DFT results

According to DFT (LDA), Au substituting for Cu in Ir4CuAl5 (P4/mmm) (1 in 4) (remark: doubtful: it includes the strain energy of another functional's geometry) has an energy of substitution of 0.1 eV.

At the DFT-PBEsol level, Al substituting for Ge in ZnGeSn2O6 (R3) (1 in 4) shows an energy of substitution of -4.2 eV.

According to DFT-r2SCAN, substitutional Zn on the Al site (8-fold site) in tetragonal NbCo$_2$Al$_3$ (P4/mmm) (1 of 12 replaced) has an energy of substitution of 1.1 eV.

At the DFT-PBEsol level, Sc substituting for Ni in L12 Ni3Ge (Pm-3m) (1 in 24) shows an energy of substitution of 0.0 eV.

According to optB88-vdW, substitutional Sb on the Ge site in orthorhombic BaNiGe (Pnma) (1 of 8 replaced) (remark: doubtful: it includes the strain energy of another functional's geometry) has an energy of substitution of -0.5 eV.

According to PET-MAD-S 1.6 (machine-learned potential), As substituting for Sn in Ti5Sn3 (P63/mcm) (1 in 12) has an energy of substitution of -1.4 eV.

At the DFT-HSE06 level, Cr substituting for Ge in half-Heusler TiPtGe (F-43m) (1 in 8) shows an energy of substitution of 3.3 eV.

According to DFT-r2SCAN, substitutional Pt on the Cd site in orthorhombic Cd$_2$SnO$_4$ (1 of 8 replaced) has an energy of substitution of 2.5 eV.

According to DFT-HSE06, substitutional Ag on the Rh site (site 2 of 2) in tetragonal HfRh$_6$Sb (P4/mmm) (1 of 24 replaced) (remark: doubtful: it includes the strain energy of another functional's geometry) has an energy of substitution of 1.4 eV.

At the DFT-PBEsol level, substitutional Sn on the Si site in orthorhombic ScPdSi (Pnma) (1 of 8 replaced) shows an energy of substitution of 0.8 eV.

According to DFT (LDA), substitutional Co on the Pt site in tetragonal Mg$_2$LaPt$_2$ (I4/mmm) (1 of 10 replaced) (remark: doubtful: it includes the strain energy of another functional's geometry) has an energy of substitution of 2.4 eV.

According to DFT (LDA), substitutional Sb on the Ge site in alpha-GeS (1 of 16 replaced) (remark: doubtful: it includes the strain energy of another functional's geometry) has an energy of substitution of 0.6 eV.